Formula; Space group; Case; Functional; H2O adsorption energy (r2SCAN) [eV]; NH3 adsorption energy (r2SCAN) [eV]; r2SCAN adsorption energy difference (H2O minus NH3) [eV]
BiInNi2O6(0001) surface; R3, rhombohedral; -; r2SCAN meta-GGA; -1.05; -1.35; 0.301
HfNiRh2(111) surface; P4/mmm, tetragonal; -; r2SCAN meta-GGA; -0.86; -1.11; 0.243
KCo2Se3; P21/m; (001) surface; r2SCAN meta-GGA; -0.49; -0.58; 0.091
CuHf2N(150) surface; Cmcm, orthorhombic; -; r2SCAN meta-GGA; -1.09; -1.26; 0.174
Er2MgCu2; P4/mbm; (201) surface; r2SCAN meta-GGA; -0.96; -1.09; 0.13
Ni6O7; P-1; (104) surface; r2SCAN meta-GGA; -0.75; -1.04; 0.285
AlNi6Si(112) surface; P4/mmm, tetragonal; -; r2SCAN meta-GGA; -0.41; -0.89; 0.484
B2 MnNi(110) surface; Pm-3m, cubic; -; r2SCAN meta-GGA; -0.57; -0.83; 0.258